{"compound": "monoclinic TiVGe2Si2", "space_group": "C2", "system": "(100) facet, 8.3-Å-thick slab", "method": "revPBE", "remark": "doubtful: it includes the strain energy of another functional's geometry", "surface energy per unit area [J m-2]": 1.41}
{"compound": "trigonal Mo2S3Te", "space_group": "P3m1", "system": "neutral vacancy on the Mo sublattice (VMo) (next to 3 S and 3 Te), 24 atoms/cell", "method": "RPBE", "remark": "doubtful: the moment doesn't fit the electron count, so bands are partly filled on this k-mesh", "net μ_spin per cell [μB]": 0.526, "largest atomic spin magnetic moment [μB]": 0.059}
{"compound": "MoCoSi", "system": "film with its surfaces parallel to the (110) planes, slab thickness of about 8 Å, indexed in the ordered cell, Co atoms nearest the surface replaced with Ir", "method": "DFT (PBE)", "WF [eV]": 4.85}
{"compound": "Ni3Sn", "space_group": "Pmmn", "system": "(100) surface, 4.3 Å film", "method": "DFT (PBE)", "⟨d_NN⟩ [Å]": 2.524, "film thickness (nucleus to nucleus) [Å]": 2.632, "shortest interatomic distance [Å]": 2.470}
{"compound": "BaCuInH6", "space_group": "F-43m", "method": "DFT (PBE)", "atomic volume [Å³/atom]": 13.2}
{"compound": "CsCNO", "space_group": "Pnma", "method": "HSE06@PBE", "computed energy gap [eV]": 5.88}
{"compound": "orthorhombic Zn2SnO4 (zinc orthostannate)", "space_group": "Pbam", "system": "(010) facet, 4.9-Å-thick slab", "method": "HSE06@PBE", "computed direct band gap [eV]": 3.462}
{"compound": "cubic SnTe2 (tin ditelluride)", "space_group": "Pa-3", "system": "As-for-Te substitution (AsTe), substitution level 1/16", "method": "DFT (PBEsol)", "D(E) averaged from about 0.4 eV below to about 0.4 eV above E_F [states/eV per atom]": 0.306}